Simulation summary

oxygen migration via Si³⁺–Si³⁺–O in model B of the Si(001)/SiO<sub>2</sub> interface (entry 36, d(Si–Si) = 2.26 Å, ∠Si–O–Si = 145°)
functional: PET-MAD (a learned potential)
reaction energy of the hop: 6.24 eV
hopping barrier: 6.54 eV